Simulation summary

According to DD-RSH-CAM, Cd1 Hg1 S4 Zn2 [I$\bar{4}$] has a calculated band gap of 2.47 eV.
According to r2SCAN+D3(BJ)-ATM, the Mg4 Sn3 Zn1(110) surface [P4/mmm] (11.3 Å thin film) has a calculated band gap of 0.00 eV.
According to HISS, Ga1 La1 Pd2 [P6$_{3}$/mmc] has a calculated band gap of 0.00 eV.
At the hybrid DFT (HSE06) level, Mn1 N2 Ni1 [I$\bar{4}$2d] shows a calculated band gap of 0.00 eV.
According to hybrid DFT (HSE06), the N6 Sc1 Y2 Zr3(010) surface [C2/m] (14.7 Å thin film) has a calculated band gap of 0.00 eV.
At the hybrid DFT (HSE06) level, the Mo1 Ta3(100) surface [Pmma] (6.9 Å thin film) shows a calculated band gap of 0.00 eV.
At the hybrid DFT (HSE06) level, a (100) slab of As2 Pd1 Zr1 (~8 Å thick, indexed on the ordered crystal's axes, outermost Pd replaced by Pt) shows a calculated band gap of 0.00 eV.
At the BEEF-vdW level, the (001) surface of α-Rb2Te [Pnma] (10.9 Å film) shows a calculated band gap of 1.27 eV. In the lab, bulk Rb2Te (phase not stated) shows a band gap of 3.3 eV.
According to sX-LDA, the Ge1 Si2(001) surface [Pmna] (H-capped slab of thickness 5.5 Å) has a calculated band gap of 2.19 eV.
At the r2SCAN+D3(BJ) level, Zr4AuIn3 [P4/mmm] shows a calculated band gap of 0.00 eV.
At the hybrid DFT (HSE06) level, Bi3 I1 O4 [P4/mmm] shows a calculated band gap of 2.15 eV.
At the DFT (r2SCAN) level, the Ru7 Ta6(10$\bar{1}$1) surface [R$\bar{3}$m] (8.7 Å thin film) shows a calculated band gap of 0.00 eV.